| formula | case | theory | remark | minimum ∂Em/∂ε_biax over orientations, (001) plane, tensile strain positive [meV/%] | maximum ∂Em/∂ε_biax over orientations, (001) plane, tensile strain positive [meV/%] | (∂Em/∂ε)_min over orientations, uniaxial stress along [110], tension positive [meV/%] | max. dE_m/dε over orientations (uniaxial stress ∥ [110], tensile ε > 0) [meV/%] |
|---|---|---|---|---|---|---|---|
| c-indium(III) oxide | Mnᵢ migration, path: the lowest for long-range travel, charge +2 | HSE06 | the supercell may bias an open shell's anisotropy; not checked against measurements | -118 | -6 | -94 | 56 |